Computed values

With GGA-PBE, we obtain for YInB2N4 in Cm a calculated minimum direct band gap of 0.706 eV.
Calculations on PdFe2 in Immm with GGA-PBE yield an electronic density of states near the Fermi level (within about 0.2 eV) of 0.896 states/eV per atom, an average Fermi velocity of 3.332 10⁵ m/s, a spin polarisation near the Fermi level of -67.59 % and a largest on-site spin moment of 2.733 Bohr magnetons.
With GGA-PBEsol, we obtain for CdSn3Te4 in P-43m (at the lattice parameters of CdZn3Te4) a mean NN distance of 2.627 angstrom and a mean distance between the tin site and the 4 closest atoms of 2.707 angstrom.
Calculations on Al3NiW in I4mm (at 5 GPa) with rev-vdW-DF2 yield an electronic density of states near the Fermi level (within about 0.2 eV) of 0.620 states/eV per atom.